r2SCAN+rVV10 predicts that ZnEt2 adsorbed on amorphous Al2O3 with 7.2 F per nm² (coverage 0.45 per nm², intact) (remark: one small patch, and a learned potential made the glass; the surface is metastable, as it has a lower form; at best metastable, as a reacted form is lower in r2SCAN+rVV10; a bond of the surface opens) has a shortest C_ads–Al_surf bond distance of 2.11 Å and a largest change in Zn-C bond length on adsorption of 0.184 Å.
rev-vdW-DF2 gives CHCHC adsorbed on Al-terminated Al3Ta(110) a smallest bond length between C of the adsorbate and Al of the surface of 2.00 Å, a smallest bond length between C of the adsorbate and Ta of the surface of 2.27 Å, a length of the longest C-C bond within the adsorbed species of 1.44 Å and an internal C-H bond length of the adsorbate of 1.10 Å.
rev-vdW-DF2 gives CH3CH2CH2CH2 adsorbed on Al-terminated RuAl(100) a smallest bond length between C of the adsorbate and Al of the surface of 2.03 Å and a length of the longest C-C bond within the adsorbed species of 1.53 Å.
rev-vdW-DF2 predicts that CH2CH/Al3Ti(110) (Al-terminated) has a smallest bond length between C of the adsorbate and Al of the surface of 1.99 Å, a smallest bond length between C of the adsorbate and Ti of the surface of 2.29 Å, a longest intra-adsorbate C-H bond length of 1.12 Å and a length of the C–C bond in the adsorbed state of 1.50 Å.
rev-vdW-DF2 gives the C2H4 adsorbate on the Al3Sc(111) slab with mixed Al–Sc termination and a pre-existing N adlayer of 13.8 atoms/nm² (1.16 nm² cell) (remark: the surface itself rearranges; the layer rearranges into a lower form than its reference; the layer is metastable) a smallest bond length between C of the adsorbate and Al of the surface of 2.04 Å, a smallest bond length between C of the adsorbate and Sc of the surface of 2.36 Å, a longest intra-adsorbate C-H bond length of 1.11 Å and a length of the C–C bond in the adsorbed state of 1.56 Å.
rev-vdW-DF2 gives COH adsorbed on the Al-terminated θ-CuAl2(001) surface a smallest bond length between C of the adsorbate and Al of the surface of 2.01 Å, an internal C-O bond length of the adsorbate of 1.41 Å and an internal O-H bond length of the adsorbate of 0.97 Å.
rev-vdW-DF2 gives CH3CHCH on the mixed aluminum/nickel-terminated NiAl (110) surface a smallest bond length between C of the adsorbate and Al of the surface of 1.98 Å, a smallest bond length between C of the adsorbate and Ni of the surface of 2.11 Å, a longest intra-adsorbate C-H bond length of 1.14 Å and a length of the longest C-C bond within the adsorbed species of 1.50 Å.
rev-vdW-DF2 predicts that CH2 adsorbed at the Al-terminated γ-TiAl(110) surface has a smallest bond length between C of the adsorbate and Al of the surface of 2.17 Å, a smallest bond length between C of the adsorbate and Ti of the surface of 2.27 Å, a smallest bond length between H of the adsorbate and Ti of the surface of 2.05 Å and a longest intra-adsorbate C-H bond length of 1.14 Å.
rev-vdW-DF2 predicts that CCCHCC on the mixed aluminum/rhodium-terminated RhAl (110) surface has a smallest bond length between C of the adsorbate and Al of the surface of 1.92 Å, a smallest bond length between C of the adsorbate and Rh of the surface of 2.13 Å, a length of the longest C-C bond within the adsorbed species of 1.42 Å and an internal C-H bond length of the adsorbate of 1.09 Å.